Compound & Case & Theory & Remark & Ideal coercive field from the steepest point of the switching energy profile, forward [MV/cm] & Intrinsic coercive field for backward switching, from the steepest slope of the energy path [MV/cm] \\
\hline
Pca2₁ Hf0.5Zr0.5O2 & (111) film, +3% biaxial strain, Hf16Zr16O64 SQS cell, homogeneous polarization switching via the tetragonal phase & PBEsol & the same calculation in r2SCAN+rVV10 missed its lab check; the tetragonal structure is no minimum here, so the path may pass by others; real films switch at far lower fields & 6.9 & 6.6 \\